Simulation summary

Task: estimate the r²SCAN result for Sc3Cu4Si2 (space group P-62m, #189).
Answer: Sc 3d projected DOS at the Fermi level (states/eV per Sc atom) 0.74, Cu 3d projected DOS at the Fermi level (states/eV per Cu atom) 0.14 and Si 3p projected DOS at the Fermi level (states/eV per Si atom) 0.28

Q: What does r²SCAN give for D03 Cu3Sb?
A: The Cu 3d projected DOS at the Fermi level (states/eV per Cu atom) is 0.081, the Sb 5s projected DOS at the Fermi level (states/eV per Sb atom) is 0.068 and the Sb 5p projected DOS at the Fermi level (states/eV per Sb atom) is 0.31.

Task: estimate the r²SCAN result for Mn2FeSn (space group Imm2, #44).
Answer: Mn 3d projected DOS at the Fermi level (states/eV per Mn atom) 0.42, Fe 3d projected DOS at the Fermi level (states/eV per Fe atom) 0.62, Sn 5s projected DOS at the Fermi level (states/eV per Sn atom) 0.015 and Sn 5p projected DOS at the Fermi level (states/eV per Sn atom) 0.28

Q: What does r²SCAN give for Hf2TaCo (space group P4/mmm, #123)?
A: The Hf 5d projected DOS at the Fermi level (states/eV per Hf atom) is 0.76, the Ta 5d projected DOS at the Fermi level (states/eV per Ta atom) is 0.73 and the Co 3d projected DOS at the Fermi level (states/eV per Co atom) is 0.25.

Task: estimate the r²SCAN result for SrFeGa3 (space group Pm-3m, #221).
Answer: Sr 4d projected DOS at the Fermi level (states/eV per Sr atom) 0.66, Fe 3d projected DOS at the Fermi level (states/eV per Fe atom) 0.77, Ga 4s projected DOS at the Fermi level (states/eV per Ga atom) 0.016 and Ga 4p projected DOS at the Fermi level (states/eV per Ga atom) 0.25

Q: What does r²SCAN give for LaPdPtAl (space group R3m, #160)?
A: The La 5d projected DOS at the Fermi level (states/eV per La atom) is 0.69, the La 4f projected DOS at the Fermi level (states/eV per La atom) is 0.098, the Pd 4d projected DOS at the Fermi level (states/eV per Pd atom) is 0.14, the Pt 5d projected DOS at the Fermi level (states/eV per Pt atom) is 0.18 and the Al 3p projected DOS at the Fermi level (states/eV per Al atom) is 0.66.

Task: estimate the r²SCAN result for Ti3Pd7 (space group C2/m, #12).
Answer: Ti 3d projected DOS at the Fermi level (states/eV per Ti atom) 1.19 and Pd 4d projected DOS at the Fermi level (states/eV per Pd atom) 0.18

Q: What does r²SCAN give for YMn6Sn6 (space group P6/mmm, #191)?
A: The Y 4d projected DOS at the Fermi level (states/eV per Y atom) is 0.62, the Mn 3d projected DOS at the Fermi level (states/eV per Mn atom) is 0.81, the Sn 5s projected DOS at the Fermi level (states/eV per Sn atom) is 0.058 and the Sn 5p projected DOS at the Fermi level (states/eV per Sn atom) is 0.28.

Task: estimate the r²SCAN result for Ca5In4Al (space group P4/mmm).
Answer: Ca 3d projected DOS at the Fermi level (states/eV per Ca atom) 0.32, In 5s projected DOS at the Fermi level (states/eV per In atom) 0.044, In 5p projected DOS at the Fermi level (states/eV per In atom) 0.47 and Al 3p projected DOS at the Fermi level (states/eV per Al atom) 0.47

Task: estimate the r²SCAN result for Ta2Pd9Ag (space group P4/mmm, #123).
Answer: Ta 5d projected DOS at the Fermi level (states/eV per Ta atom) 0.35, Pd 4d projected DOS at the Fermi level (states/eV per Pd atom) 0.10 and Ag 4d projected DOS at the Fermi level (states/eV per Ag atom) 0.12

Task: estimate the r²SCAN result for ScPdAgAl (space group F-43m).
Answer: Sc 3d projected DOS at the Fermi level (states/eV per Sc atom) 0.88, Pd 4d projected DOS at the Fermi level (states/eV per Pd atom) 0.25, Ag 4d projected DOS at the Fermi level (states/eV per Ag atom) 0.092 and Al 3p projected DOS at the Fermi level (states/eV per Al atom) 0.51

Task: estimate the r²SCAN result for Pd5PtAl2 (space group Pbam, #55).
Answer: Pd 4d projected DOS at the Fermi level (states/eV per Pd atom) 0.76, Pt 5d projected DOS at the Fermi level (states/eV per Pt atom) 0.91 and Al 3p projected DOS at the Fermi level (states/eV per Al atom) 0.13

Task: estimate the r²SCAN result for Sc4Rh2In5 (space group P2/m, #10).
Answer: Sc 3d projected DOS at the Fermi level (states/eV per Sc atom) 0.62, Rh 4d projected DOS at the Fermi level (states/eV per Rh atom) 0.25, In 5s projected DOS at the Fermi level (states/eV per In atom) 0.039 and In 5p projected DOS at the Fermi level (states/eV per In atom) 0.38

Task: estimate the r²SCAN result for ScTiAs2 (space group R-3m).
Answer: Sc 3d projected DOS at the Fermi level (states/eV per Sc atom) 0.31, Ti 3d projected DOS at the Fermi level (states/eV per Ti atom) 1.32, As 4s projected DOS at the Fermi level (states/eV per As atom) 0.005 and As 4p projected DOS at the Fermi level (states/eV per As atom) 0.098

Q: What does r²SCAN give for Ba2Pt4CuZn3 (space group P-4m2)?
A: The Ba 5d projected DOS at the Fermi level (states/eV per Ba atom) is 0.25, the Pt 5d projected DOS at the Fermi level (states/eV per Pt atom) is 0.15, the Cu 3d projected DOS at the Fermi level (states/eV per Cu atom) is 0.13 and the Zn 3d projected DOS at the Fermi level (states/eV per Zn atom) is 0.006.

Task: estimate the r²SCAN result for Lu2Ta2O7 (space group Fd-3m).
Answer: Lu 5d projected DOS at the Fermi level (states/eV per Lu atom) 0.015, Lu 4f projected DOS at the Fermi level (states/eV per Lu atom) 0.00, Ta 5d projected DOS at the Fermi level (states/eV per Ta atom) 0.42 and O 2p projected DOS at the Fermi level (states/eV per O atom) 0.010

Q: What does r²SCAN give for ErCo5P3 (space group Pnma, #62)?
A: The Er 5d projected DOS at the Fermi level (states/eV per Er atom) is 0.26, the Co 3d projected DOS at the Fermi level (states/eV per Co atom) is 0.52 and the P 3p projected DOS at the Fermi level (states/eV per P atom) is 0.13.

Task: estimate the r²SCAN result for Sr2AlGe (space group Amm2, #38).
Answer: Sr 4d projected DOS at the Fermi level (states/eV per Sr atom) 0.34, Al 3p projected DOS at the Fermi level (states/eV per Al atom) 0.49, Ge 4s projected DOS at the Fermi level (states/eV per Ge atom) 0.001 and Ge 4p projected DOS at the Fermi level (states/eV per Ge atom) 0.18

Q: What does r²SCAN give for Ba2Al2Sn5 (space group P4/mmm, #123)?
A: The Ba 5d projected DOS at the Fermi level (states/eV per Ba atom) is 0.34, the Al 3p projected DOS at the Fermi level (states/eV per Al atom) is 0.27, the Sn 5s projected DOS at the Fermi level (states/eV per Sn atom) is 0.073 and the Sn 5p projected DOS at the Fermi level (states/eV per Sn atom) is 0.43.

Q: What does r²SCAN give for Ta14V (space group P42/mnm, #136)?
A: The Ta 5d projected DOS at the Fermi level (states/eV per Ta atom) is 0.62 and the V 3d projected DOS at the Fermi level (states/eV per V atom) is 0.75.

Task: estimate the r²SCAN result for Mg3Ni2 (space group R-3).
Answer: Ni 3d projected DOS at the Fermi level (states/eV per Ni atom) 0.59

Q: What does r²SCAN give for BaCr5S8 (space group C2/m)?
A: The Ba 5d projected DOS at the Fermi level (states/eV per Ba atom) is 0.19, the Cr 3d projected DOS at the Fermi level (states/eV per Cr atom) is 0.98 and the S 3p projected DOS at the Fermi level (states/eV per S atom) is 0.26.

Task: estimate the r²SCAN result for SrRhPdSnSb (space group P4/nmm, #129).
Answer: Sb 5p projected DOS at the Fermi level (states/eV per Sb atom) 0.73

Q: What does r²SCAN give for Heusler LuNi2Sn (space group Fm-3m)?
A: The Lu 5d projected DOS at the Fermi level (states/eV per Lu atom) is 0.44, the Lu 4f projected DOS at the Fermi level (states/eV per Lu atom) is 0.002, the Ni 3d projected DOS at the Fermi level (states/eV per Ni atom) is 0.68, the Sn 5s projected DOS at the Fermi level (states/eV per Sn atom) is 0.024 and the Sn 5p projected DOS at the Fermi level (states/eV per Sn atom) is 0.37.

Task: estimate the r2SCAN+rVV10 result for Ba2Au2BiAs (space group P-6m2, #187).
Answer: Ba 5d projected DOS at the Fermi level (states/eV per Ba atom) 0.036, Au 5d projected DOS at the Fermi level (states/eV per Au atom) 0.020, Bi 6s projected DOS at the Fermi level (states/eV per Bi atom) 0.00, Bi 6p projected DOS at the Fermi level (states/eV per Bi atom) 0.11, As 4s projected DOS at the Fermi level (states/eV per As atom) 0.014 and As 4p projected DOS at the Fermi level (states/eV per As atom) 0.051

Task: estimate the r²SCAN result for Ba2Pt4InSn3 (space group P-4m2, #115).
Answer: Ba 5d projected DOS at the Fermi level (states/eV per Ba atom) 0.60, Pt 5d projected DOS at the Fermi level (states/eV per Pt atom) 0.31, In 5s projected DOS at the Fermi level (states/eV per In atom) 0.048, In 5p projected DOS at the Fermi level (states/eV per In atom) 0.66, Sn 5s projected DOS at the Fermi level (states/eV per Sn atom) 0.060 and Sn 5p projected DOS at the Fermi level (states/eV per Sn atom) 0.63

Task: estimate the r²SCAN result for La2Pd4Sb3P (space group P-4m2, #115).
Answer: La 5d projected DOS at the Fermi level (states/eV per La atom) 0.34, La 4f projected DOS at the Fermi level (states/eV per La atom) 0.097, Pd 4d projected DOS at the Fermi level (states/eV per Pd atom) 0.22, Sb 5s projected DOS at the Fermi level (states/eV per Sb atom) 0.024, Sb 5p projected DOS at the Fermi level (states/eV per Sb atom) 0.33 and P 3p projected DOS at the Fermi level (states/eV per P atom) 0.25

Q: What does r²SCAN give for Zr3CoIr (space group C2/m, #12)?
A: The Zr 4d projected DOS at the Fermi level (states/eV per Zr atom) is 0.92, the Co 3d projected DOS at the Fermi level (states/eV per Co atom) is 0.63 and the Ir 5d projected DOS at the Fermi level (states/eV per Ir atom) is 0.27.

Task: estimate the r²SCAN result for Ti9Ga2Al (space group P4/mmm, #123).
Answer: Ti 3d projected DOS at the Fermi level (states/eV per Ti atom) 0.99, Ga 4s projected DOS at the Fermi level (states/eV per Ga atom) 0.013, Ga 4p projected DOS at the Fermi level (states/eV per Ga atom) 0.18 and Al 3p projected DOS at the Fermi level (states/eV per Al atom) 0.16

Task: estimate the r²SCAN result for Mn2Al5 (space group P63/mmc, #194).
Answer: Mn 3d projected DOS at the Fermi level (states/eV per Mn atom) 0.48 and Al 3p projected DOS at the Fermi level (states/eV per Al atom) 0.15

Q: What does r²SCAN give for RhIrCu (space group P4/nmm, #129)?
A: The Rh 4d projected DOS at the Fermi level (states/eV per Rh atom) is 1.18, the Ir 5d projected DOS at the Fermi level (states/eV per Ir atom) is 0.86 and the Cu 3d projected DOS at the Fermi level (states/eV per Cu atom) is 0.24.

Task: estimate the r²SCAN result for BaAu4As3 (space group P4/mmm, #123).
Answer: Ba 5d projected DOS at the Fermi level (states/eV per Ba atom) 0.24, Au 5d projected DOS at the Fermi level (states/eV per Au atom) 0.11, As 4s projected DOS at the Fermi level (states/eV per As atom) 0.018 and As 4p projected DOS at the Fermi level (states/eV per As atom) 0.36